Computed values

Within r2SCAN+rVV10, ZrVSbO7 [Cmce] is found to have a density of 4.45 g/cm³, an energy above competing phases of 59 meV/atom and a cohesive energy of 5.86 eV/atom.
Ga3Se4 [Amm2, No. 38] was studied in r2SCAN+rVV10, where its density equals 4.63 g/cm³, its energy above competing phases equals 60 meV/atom and its cohesive energy equals 3.47 eV/atom.
TiO(SO3) [P2_12_12_1, No. 19] was studied in r2SCAN+U+rVV10, where its density equals 3.22 g/cm³ and its energy above competing phases equals 105 meV/atom.
Within r2SCAN+rVV10, Sb4Te3 [R-3m] is found to have a density of 6.24 g/cm³, an energy above competing phases of 17 meV/atom, a cohesive energy of 2.75 eV/atom and a states at Fermi level of 0.02 per eV per atom.
KFeSe2 [C2/c, No. 15] was studied in r2SCAN+rVV10, where its density equals 3.84 g/cm³, its energy above competing phases equals 45 meV/atom and its cohesive energy equals 3.68 eV/atom.
MnAu2Sn3 [P3m1, No. 156] was studied in r2SCAN, where its density equals 8.96 g/cm³, its energy above competing phases equals 58 meV/atom, its cohesive energy equals 3.43 eV/atom and its states at Fermi level equals 0.35 per eV per atom.
Within r2SCAN+rVV10, Sn(OH)Br [R-3, No. 148] is found to have a density of 3.77 g/cm³, an energy above competing phases of 53 meV/atom and a cohesive energy of 3.57 eV/atom.
CaZn2CoTe4 [P3m1, No. 156] was studied in r2SCAN, where its density equals 5.66 g/cm³, its energy above competing phases equals 57 meV/atom, its cohesive energy equals 3.09 eV/atom and its states at Fermi level equals 0.17 per eV per atom.
CuGe2O5 [Pnnm, No. 58] was studied in r2SCAN, where its density equals 4.92 g/cm³, its energy above competing phases equals 130 meV/atom and its cohesive energy equals 4.66 eV/atom.
Ag2NbO3 [Pmma] was studied in r2SCAN, where its density equals 6.79 g/cm³, its energy above competing phases equals 54 meV/atom, its cohesive energy equals 5.14 eV/atom and its states at Fermi level equals 0.05 per eV per atom.
MgO (magnesium oxide) [P4/mmm, No. 123] (ISPIN = 1) was studied in r2SCAN+rVV10, where its density equals 2.16 g/cm³ and its cohesive energy equals 4.82 eV/atom. Experimentally, MgO (Fm-3m) has a cohesive energy of 998 kJ/mol (heats of formation). Experimentally, MgO (periclase, Fm-3m) has a density of 3.56 g/cm³ (listed as specific gravity).
Within r2SCAN+U+rVV10, K4LiFe3Cl14 [C2/m] is found to have a density of 2.45 g/cm³ and an energy above competing phases of 75 meV/atom.
La2Mg3Ge3 [P-6m2, No. 187] (ISPIN = 1) was studied in r2SCAN, where its density equals 4.59 g/cm³, its cohesive energy equals 3.69 eV/atom and its states at Fermi level equals 0.058 per eV per atom.
PdTeO4 [P2/m, No. 10] was studied in r2SCAN+rVV10, where its density equals 6.34 g/cm³, its energy above competing phases equals 96 meV/atom and its cohesive energy equals 3.84 eV/atom.
Mo3Bi [P2/m, No. 10] was studied in r2SCAN+rVV10, where its density equals 10.37 g/cm³, its energy above competing phases equals 40 meV/atom, its cohesive energy equals 5.10 eV/atom and its states at Fermi level equals 0.52 per eV per atom.
Within r2SCAN+rVV10, Bi2ZnZrO6 [P2_1, No. 4] is found to have a density of 8.13 g/cm³, an energy above competing phases of 104 meV/atom and a cohesive energy of 5.03 eV/atom.